Calculated properties

According to ωB97M-V//ωB97X-D3(BJ), the gas-phase dissociative electron attachment e⁻ + PMe2(tBu) → PMe(tBu)⁻ + CH3 (remark: not checked against measurements) has a minimum energy thermochemically required for the reaction at 0 K of 2.35 eV.
According to ωB97M-V//ωB97X-D3(BJ), the gas-phase dissociative ionization e⁻ + MnCp(CO)2(N2) → MnCp(CO)(N2)⁺ + CO + 2 e⁻ (remark: far from the other functionals; a ground state's spin is unsure) has a minimum energy thermochemically required for the reaction at 0 K of 7.60 eV.
According to r2SCAN-D4//ωB97X-D3(BJ), the gas-phase dissociative ionization e⁻ + Se(NH2)(NEt2) → Se(NEt2)⁺ + NH2 + 2 e⁻ (remark: not checked against measurements) has a minimum energy thermochemically required for the reaction at 0 K of 9.45 eV.
According to CCSD(T)//ωB97X-D3(BJ), dissociative attachment (e + Si(NiPr2) → NiPr2⁻ + Si, gas phase) (remark: not checked against measurements) has a minimum energy thermochemically required for the reaction at 0 K of 3.06 eV.
According to r2SCAN-D4//ωB97X-D3(BJ), gas-phase DEA to Nb(iPr)F4 giving NbF4 + iPr⁻ (remark: not checked against measurements) has a minimum energy thermochemically required for the reaction at 0 K of 2.51 eV.
At the ωB97M-V//ωB97X-D3(BJ) level, the gas-phase dissociative electron attachment e⁻ + SiCl3(iPr-amd) → SiCl2(iPr-amd) + Cl⁻ (iPr-amd: N,N'-diisopropylacetamidinato) (remark: not checked against measurements) shows a minimum energy thermochemically required for the reaction at 0 K of 1.02 eV.
According to B2GP-PLYP-D3(BJ)//ωB97X-D3(BJ), the gas-phase dissociative ionization e⁻ + HfI(NMe2)3 → HfI(NMe2)2 + NMe2⁺ (rearranged) + 2 e⁻ (remark: not checked against measurements) has a minimum energy thermochemically required for the reaction at 0 K of 10.12 eV.
At the ωB97M-V//ωB97X-D3(BJ) level, the gas-phase dissociative electron attachment e⁻ + MgCp(NHtBu) → Mg(NHtBu)⁻ + Cp (remark: not checked against measurements) shows a minimum energy thermochemically required for the reaction at 0 K of 2.53 eV.
According to CCSD(T)//ωB97X-D3(BJ), the gas-phase dissociative electron attachment e⁻ + BCl2(OtBu) → BCl(OtBu)⁻ (as loosely held pieces) + Cl (remark: not checked against measurements) has a minimum energy thermochemically required for the reaction at 0 K of 3.70 eV.
At the r2SCAN-D4//ωB97X-D3(BJ) level, loss of neutral La(OAc)2 on electron ionization of gaseous La(OAc)3 to leave a rearranged OAc⁺ cation and 2 free electrons (remark: not checked against measurements) shows a minimum energy thermochemically required for the reaction at 0 K of 13.55 eV.
At the r2SCAN-D4//ωB97X-D3(BJ) level, the gas-phase dissociative ionization e⁻ + TePhCl → TeCl⁺ + Ph + 2 e⁻ (remark: not checked against measurements) shows a minimum energy thermochemically required for the reaction at 0 K of 11.27 eV.
According to PBE0-D3(BJ)//ωB97X-D3(BJ), the reaction Cr(CO)4(NH3)(g) + e⁻ → Cr(CO)3(NH3)⁺(g) + CO(g) + 2e⁻ (remark: not checked against measurements; a ground state's spin is unsure) has a minimum energy thermochemically required for the reaction at 0 K of 7.66 eV.
According to CCSD(T)//ωB97X-D3(BJ), the gas-phase dissociative ionization e⁻ + GaMe(OSiMe3) → Ga(OSiMe3)⁺ + CH3 + 2 e⁻ (remark: not checked against measurements) has a minimum energy thermochemically required for the reaction at 0 K of 9.69 eV.
At the ωB97M-V//ωB97X-D3(BJ) level, the gas-phase dissociative ionization e⁻ + V(O)Et3 → V(O)Et2⁺ + C2H5 + 2 e⁻ (remark: not checked against measurements) shows a minimum energy thermochemically required for the reaction at 0 K of 9.05 eV.
At the ωB97M-V//ωB97X-D3(BJ) level, the gas-phase ion-pair formation e⁻ + Sc(OAc)3 → Sc(OAc)2⁺ + OAc⁻ + e⁻ (remark: not checked against measurements) shows a minimum energy thermochemically required for the reaction at 0 K of 8.17 eV.
According to B2GP-PLYP-D3(BJ)//ωB97X-D3(BJ), the gas-phase ion-pair formation e⁻ + ZrCl3(dmae) → ZrCl2(dmae)⁺ + Cl⁻ + e⁻ (dmae: 2-dimethylaminoethoxo) (remark: not checked against measurements) has a minimum energy thermochemically required for the reaction at 0 K of 7.09 eV.
At the CCSD(T)//ωB97X-D3(BJ) level, the gas-phase ion-pair formation e⁻ + RhCp(PH3) → RhCp⁻ + PH3⁺ + e⁻ (remark: not checked against measurements; a ground state's spin is unsure) shows a minimum energy thermochemically required for the reaction at 0 K of 10.70 eV.
At the B2GP-PLYP-D3(BJ)//ωB97X-D3(BJ) level, the gas-phase ion-pair formation e⁻ + MnCp(C2Me2)(CO) → MnCp(CO)⁻ + MeC≡CMe⁺ + e⁻ (C2Me2: 2-butyne) (remark: not checked against measurements; a ground state's spin is unsure; spin-contaminated) shows a minimum energy thermochemically required for the reaction at 0 K of 10.20 eV.
According to B2GP-PLYP-D3(BJ)//ωB97X-D3(BJ), the gas-phase ion-pair formation e⁻ + Te(NMe2)(OH) → Te(OH)⁻ + NMe2⁺ (rearranged) + e⁻ (remark: not checked against measurements) has a minimum energy thermochemically required for the reaction at 0 K of 5.99 eV.
At the CCSD(T)//ωB97X-D3(BJ) level, the gas-phase dissociative electron attachment e⁻ + HiPr-fmd → (CH3)2CHNHCHNC(CH3)2⁻ + H (parent molecule: N,N'-diisopropylformamidine) (remark: not checked against measurements) shows a minimum energy thermochemically required for the reaction at 0 K of 3.55 eV.
According to PBE0-D3(BJ)//ωB97X-D3(BJ), the gas-phase DEA reaction LaCl3(CO) + e⁻ → LaCl2(CO) + Cl⁻ (remark: not checked against measurements) has a minimum energy thermochemically required for the reaction at 0 K of 1.19 eV.
According to r2SCAN-D4//ωB97X-D3(BJ), the gas-phase ion-pair formation e⁻ + YH(OiPr)2 → Y(OiPr)2⁺ + H⁻ + e⁻ (remark: not checked against measurements) has a minimum energy thermochemically required for the reaction at 0 K of 7.40 eV.
At the PBE0-D3(BJ)//ωB97X-D3(BJ) level, the gas-phase dissociative electron attachment e⁻ + ScPhCl2 → ScCl2 + Ph⁻ (remark: not checked against measurements) shows a minimum energy thermochemically required for the reaction at 0 K of 2.53 eV.
At the B2GP-PLYP-D3(BJ)//ωB97X-D3(BJ) level, the gas-phase ion-pair formation e⁻ + AlH(NMe2)2 → AlH(NMe2)⁻ + NMe2⁺ (rearranged) + e⁻ (remark: not checked against measurements) shows a minimum energy thermochemically required for the reaction at 0 K of 8.70 eV.